DFT results

Calculations on a P atom (bonded to 2 Si and 2 Ti of the surface) of reacted PCl3 (split into P (on Si and Ti) and 3 × Cl (on Ti)) on bare, unpassivated (001) surface of the C54 polymorph of TiSi2 (θ = 0.64 nm⁻²) with r²SCAN+rVV10 (remark: the thin slab distorts; the surface is metastable, as it has a lower form; other products may be lower) yield a P(adsorbate)-Si(surface) bond distance of 2.22 Å, a distance from P to the nearest surface Ti atom of 2.63 Å, a longest P–Ti bond length to the surface of 2.88 Å and a height above the topmost non-hydrogen atom of the adsorbate-free surface of 1.5 Å.